DFT results

CdSeTeZn (11-20) (R3m), 8.8 Å slab; PBE+D3 (remark: doubtful: it includes the strain energy of another functional's geometry); surface energy 0.4 J/m²
Heusler LiPd2Ge (Fm-3m), neutral Pd-on-Ge antisite, 32-atom cell, from the pure elements; GGA-PBEsol; formation energy 1.1 eV
MoN$_{3}$Nb$_{2}$ (Cmcm), neutral carbon at an interstitial site (C$_{i}$), simulation box of 36 atoms; r²SCAN; largest shift of a host atom 0.693 Å
ZrVN2 (R-3m), (10-10) surface, 5.4 Å film; DFT-LDA; calculated band gap 0.0 eV
Cd$_{2}$MgS$_{4}$Zn (P3m1); PET-OMAD-S (machine-learned potential); shear modulus (Hill average) 19.20 GPa; Young's modulus (Hill average) 52.18 GPa; elastic constant C11 86.82 GPa; elastic constant C12 50.81 GPa; elastic constant C13 43.33 GPa; elastic constant C33 106.9 GPa
titanium orthosilicate (TiSiO$_{4}$) (Cmmm), (100) surface, 6.3 Å slab; GGA-PBE; electron affinity 4.7 eV
zinc-blende InSb (F-43m), (110) surface, 13.8 Å film; rev-vdW-DF2; ionization potential 4.7 eV [expt.: ionisation energy 4.77 eV (single crystal, (110) face, photoelectric threshold)]
GeO$_{4}$Sn (010) (Cmmm), 9.8 Å slab; PBE+D3(BJ); electron affinity 6.1 eV
GeHf$_{3}$Rh$_{3}$Si$_{2}$ (P-6); PET-MAD-S 1.6 (machine-learned potential); elastic Debye temperature 369.8 K
HfO$_{6}$Sr$_{2}$Zr (100) (I4/m), 11.6 Å slab; GGA-PBE; mean distance to the nearest neighbour 2.131 Å; distance between the film's outermost nuclei 10.66 Å; shortest distance between two atoms 1.938 Å
SnHfSi2O8 (Imm2); r²SCAN; hole mass (harmonic mean over directions) 1.632 m_e
HfMoN$_{2}$ (P-6m2); GGA-PBE; density of states within about 0.2 eV of the Fermi level 0.620 states/eV per atom; mean Fermi velocity 2.828 10⁵ m/s
1T-HfS2 (P-3m1), sheet, 3 layers; vdW-DF2; calculated band gap 1.4 eV [expt.: bulk HfS2 (P-3m1): band gap 1.9 eV]
N$_{6}$Sc$_{5}$Y (C2/m); PET-MAD-S 1.6 (machine-learned potential); lowest optical phonon at the zone centre (negative if imaginary) 172.0 cm⁻¹
Al$_{5}$Zn$_{3}$ (P2/m), magnesium-for-zinc substitution (Mg$_{Zn}$) (next to 8 Al and 4 Zn), on 1 of 12 sublattice sites; r²SCAN (remark: doubtful: the k-mesh, or the interpolation on it, may be too coarse); density of states within about 0.4 eV of the Fermi level 0.302 states/eV per atom
Be4NiSi (F-43m), As substituting for Si, 1 in 8; GGA-PBEsol; lattice constant a 5.961 Å; mean distance from the doped site to its 16 nearest neighbours 2.563 Å; change in volume per atom 1.341 %